Computed values

Q: What does PBEsol ΔSCF on r2SCAN+rVV10 geometries give for a surface Rh atom (bonded to 9 Rh, and to C of the adsorbate; 0.1 Å above the adsorbate-free surface's top heavy atom; one of 4 alike) beside intact adsorbed dicobalt hexacarbonyl tert-butylacetylene on adsorbate-free Rh(111) (coverage 1.01 per nm²) (remark: its lab check passed, but had no case like this; at best metastable, as a reacted form is lower)?
A: The core-level Rh 3d5/2 binding energy (from the Fermi level, calibrated to one measured line) is 307.00 eV and the core-level Rh 3d5/2 binding-energy shift (relative to the substrate's own line) is -0.22 eV.